Computed values

| Compound | Symmetry | System | Functional | Calculated band gap [eV] |
|---|---|---|---|---|
| BaYCuCoO$_5$ | #99 | uniaxial ε_[100] = +3%, ε$_⊥$ = 0 | PBEsol | 0.00 |
| Mg$_4$SnSiO$_8$ | #216 | (001) plane strained biaxially by -2.4% | HSE06@PBE | 5.11 |